| Crystal | System | Functional | Remark | Result |
|---|---|---|---|---|
| gas-phase reaction MoOF4 + Si(OSiH3)3 → MoF4 + Si(O)(OSiH3)3 | second reactant: a molecular model of an E′ centre, which is a threefold Si with an unpaired electron; surface modeled: silica | PW6B95-D3(BJ) on a saddle from the learned potential OrbMol-v2 | not checked against measurements; DFT didn't confirm this saddle | transition-state electronic energy relative to the separated reactants (doublet path, step 2 of 2) 83.9 kJ/mol |
| parallel bilayer of CdI2-type PbCl2 sliding from AbC AbC to AbC BcA stacking | site order: bottom to top, uppercase = anion | DFT (LDA) | not checked against measurements; the LDA lacks long-range dispersion | interlayer binding energy (in AbC BcA stacking) 8.62 meV/Å² |